Formula & Symmetry & Case & Method & Remark & Result \\
\hline
SrPbTi$_2$O$_6$ & P4/mmm, tetragonal & - & revTPSS & doubtful & effective mass of electrons 0.63 m_e \\
PbSn$_4$Te$_5$ & I4/mmm, tetragonal & (100) biaxial strain, ε$_∥$ = +3%, ε$_⊥$ = 0 & rSCAN & - & ΔE vs. the undeformed cell 17.62 meV/atom; ⟨σ$_∥$⟩ (tension positive) 2.645 GPa \\
NbW & R-3m & - & r2SCAN & - & density of states N(E) averaged over approximately E$_F$ ± 0.2 eV 1.042 states/eV per atom \\
BiNbSe4 & Cmmm & - & PBE & - & unit-cell edge length a 9.383 Å; unit cell dimension b 9.511 Å; c 3.868 Å; crystal density 5.943 g/cc; avg. NN distance r$_{NN}$ 2.634 Å \\
HfNb$_4$N$_5$ & I4/mmm, tetragonal & - & MACE-MPA-0 (machine-learned potential) & without LO-TO splitting & highest Γ-point phonon frequency 557 cm^-1 \\
B$_2$NAs & P$\bar{6}$m2, hexagonal & - & PET-OMAD-S (machine-learned potential) & doubtful: it includes the strain energy of another functional's geometry & ΔE$_f$ 0.70 eV atom⁻¹ \\
arsenic (As) & - & 2D slab, +3% in-plane uniaxial strain perpendicular to the shortest lattice vector & HSE06 & - & electron affinity 3.59 eV \\
HfTa$_2$ZrSi$_4$ & Pmm2, orthorhombic & under biaxial strain of +1% in the (001) plane & rev-vdW-DF2 & - & density of states N(E) averaged over approximately E$_F$ ± 0.2 eV 0.474 states/eV per atom \\
Ge$_4$SSe$_2$Te & Pm, monoclinic & (001) biaxial strain, ε$_∥$ = +2%, ε$_⊥$ = 0 & r2SCAN & - & m$_h$* (harmonic average over directions) 0.758 m_e \\
W2Mo2S3Te5 & Pm & - & PBE+D3(BJ) & - & computed lowest direct band-gap energy E$_{dir}$ 0.903 eV \\
Ho3Co2Si3 & Cmcm & - & PBE & - & mean atomic volume 17.9 Å3/atom \\
AlNbAs$_2$Cl$_2$ & P2/m, monoclinic & - & r2SCAN+D3(BJ) & - & mean atomic volume 20.7 Å3/atom \\
MgGeO$_2$ & P4mm, tetragonal & - & LDA & - & ΔE$_f$ -1.75 eV atom⁻¹ \\
Hf$_3$P$_2$S$_3$ & P$\bar{6}$2m, hexagonal & under uniaxial strain of +2.4% in the [11$\bar{2}$0] direction & PBE & - & density of states N(E) averaged over approximately E$_F$ ± 0.2 eV 0.141 states/eV per atom \\
Ag$_3$CuNi$_2$Sn$_2$ & P$\bar{4}$m2, tetragonal & - & SevenNet-0 (machine-learned potential) & - & bulk modulus B 103 GPa \\
HfZr2O6 & C2 & - & B3LYP & - & computed band-gap energy 6.30 eV \\